Calculated properties

Bi2 Ge1 Te4, free-standing 2D crystal
functional: DFT-PBE
ionization energy: 5.22 eV

lead monoxide, free-standing 2D crystal, biaxial in-plane strain ε = -1%
functional: DFT (LDA)
ionization energy: 5.08 eV

Ge1 S4 Sb2, free-standing 2D crystal, biaxial in-plane strain ε = -0.5%
functional: PBE0@PBE
remark: doubtful
ionization energy: 5.60 eV

tin(IV) selenide, free-standing 2D crystal, biaxial in-plane strain ε = +0.5%
functional: HSE06@PBE
ionization energy: 6.55 eV

Hf3 S4 Se2, free-standing 2D crystal, biaxial in-plane strain ε = +0.75%
functional: DFT-PBE
ionization energy: 6.01 eV

ordered In₀.₅Ga₀.₅S, free-standing 2D crystal, in the InGaSe₂ lattice
functional: DFT (LDA)
remark: doubtful
ionization energy: 6.19 eV

Cl6 Ge1 Zn1, free-standing 2D crystal, in the CdGeCl₆ lattice
functional: PBE+SOC
ionization energy: 7.61 eV

InSe, sheet, +0.75% biaxial strain in its plane
functional: DFT (LDA)
ionization energy: 6.02 eV

Bi2Sb2Se3TeS2, sheet
functional: DFT-PBEsol
remark: doubtful
ionization energy: 5.68 eV

gallium(II) selenide, free-standing 2D crystal
functional: HSE06@PBE
ionization energy: 6.28 eV

tin(II) sulfide, free-standing 2D crystal
functional: DFT-PBEsol
ionization energy: 4.46 eV

bismuth(III) telluride, free-standing 2D crystal
functional: PBEsol+D3(BJ)
ionization energy: 5.31 eV

I1 P1 Zn2, free-standing 2D crystal, in the Zn₂PBr lattice
functional: PBE+D3(BJ)
remark: doubtful
ionization energy: 3.77 eV

Sn2Ge2S3Te, sheet
functional: rev-vdW-DF2
remark: doubtful
ionization energy: 4.76 eV

palladium ditelluride, free-standing 2D crystal, biaxial in-plane strain ε = +2%
functional: optB88-vdW
ionization energy: 5.32 eV

aluminum trichloride, free-standing 2D crystal, biaxial in-plane strain ε = +1%
functional: DFT-PBEsol
ionization energy: 7.83 eV

ordered SnS₀.₅Se₀.₅, free-standing 2D crystal, in the Ge₂SSe lattice
functional: DFT-PBE
ionization energy: 4.21 eV

ordered Cd₀.₅Hg₀.₅Br₂, free-standing 2D crystal, uniaxial strain ε_yy = +0.8%, y in-plane and ⊥ shortest lattice vector
functional: PBE+D3(BJ)
ionization energy: 7.06 eV

Cl1 Sc1 Te1, free-standing 2D crystal, uniaxial ε = -2% along the shortest lattice translation
functional: DFT-PBEsol
ionization energy: 6.99 eV

copper indium telluride, free-standing 2D crystal
functional: SCAN
ionization energy: 4.80 eV

boron nitride, free-standing 2D crystal
functional: DFT-PBE
ionization energy: 5.91 eV

ordered W₀.₅Mo₀.₅Se₂, free-standing 2D crystal, biaxial in-plane strain ε = +1%
functional: SCAN
ionization energy: 5.47 eV

ordered GaSe₀.₅S₀.₅, free-standing 2D crystal
functional: hybrid DFT (HSE06)
remark: doubtful
ionization energy: 6.73 eV

GST124, free-standing 2D crystal
functional: hybrid DFT (HSE06)
remark: doubtful: the step to a band edge, which was taken from another method's bands, may not hold here
ionization energy: 4.83 eV

MoS2, sheet, +3% uniaxial strain along a shortest lattice vector, other dimensions held
functional: DFT-PBEsol
ionization energy: 5.78 eV

ordered GeTe₀.₅Se₀.₅, free-standing 2D crystal
functional: rSCAN
remark: doubtful
ionization energy: 4.53 eV

Sb2 Se1 Te2, free-standing 2D crystal, biaxial in-plane strain ε = +3%
functional: DFT (r2SCAN)
remark: doubtful
ionization energy: 5.79 eV

Pt2 S2 Se1 Sn1 Te3, free-standing 2D crystal
functional: DFT-PBEsol
remark: doubtful
ionization energy: 5.35 eV

Hf1 Se4 Sn1, free-standing 2D crystal
functional: hybrid DFT (HSE06)
remark: doubtful: the step to a band edge, which was taken from another method's bands, may not hold here
ionization energy: 6.35 eV

ordered ZrS₁.₂₅Se₀.₇₅, free-standing 2D crystal
functional: DFT (r2SCAN)
ionization energy: 6.24 eV

ordered Sb₂Se₁.₅Te₁.₅, free-standing 2D crystal, biaxial in-plane strain ε = +4.5%
functional: PBE+D3(BJ)
remark: doubtful
ionization energy: 5.20 eV

Bi4 Ge1 Sn1 Te8, free-standing 2D crystal
functional: HSE06@PBE
ionization energy: 5.19 eV